First-principles data

At the r2SCAN+rVV10 level, the (0 2 1) surface plane of Cs5P2I2 [Cmce, #64] (remark: perhaps lowered by a distortion) shows a surface energy γ of 0.26 J/m^2. According to r²SCAN, the (0 0 1) surface plane of Na2Pd3O4 [Immm, #71] has a surface energy γ of 0.48 J/m^2. According to r2SCAN+rVV10, the (1 0 0) surface plane of RbSH [P2_1/m, #11] has a surface energy γ of 0.24 J/m^2. According to r2SCAN+rVV10, the (2 1 0) surface plane of IrO2 [P4_2/mnm, #136] has a surface energy γ of 2.43 J/m^2. At the r²SCAN level, the (10-13) surface plane of BaPtZn [P6_3/mmc, #194] shows a surface energy γ of 0.67 J/m^2. At the r2SCAN+U+rVV10 level, the (0 0 1) surface plane of cryolite-type Na3CuF6 shows a surface energy γ of 0.69 J/m^2. According to r²SCAN, the (1 3 2) surface plane of Lu2Hf2O7 [C2/m, #12] has a surface energy γ of 1.29 J/m^2. At the r2SCAN+rVV10 level, the (1 1 2) surface plane of K2C2 [I4_1/acd, #142] shows a surface energy γ of 0.26 J/m^2. According to PBEsol, the (100) surface of NdTe [Fm-3m] has a surface energy γ of 0.39 J/m^2. At the r²SCAN level, the (0 0 1) surface plane of Pd3S [Cmcm, #63] shows a surface energy γ of 1.06 J/m^2. At the r2SCAN+rVV10 level, the (1 0 0) surface plane of alpha-ZnAl2S4 (remark: may be polar) shows a surface energy γ of 1.03 J/m^2. According to r²SCAN, the (3 3 1) surface plane of Ni7Ge [Fm-3m, #225] has a surface energy γ of 2.22 J/m^2. At the r2SCAN+rVV10 level, the (001) surface of PSe [P21/c] shows a surface energy γ of 0.14 J/m^2. At the r²SCAN level, the (310) surface of Zr4CoPd [I422] shows a surface energy γ of 1.73 J/m^2. At the r²SCAN level, the (2 -1 0) surface plane of In4Sn3O12 [P-1, #2] shows a surface energy γ of 1.14 J/m^2. At the r2SCAN+rVV10 level, the (11-21) surface of Zr6CoAs2 [P-62m] (no spin) shows a surface energy γ of 1.97 J/m^2.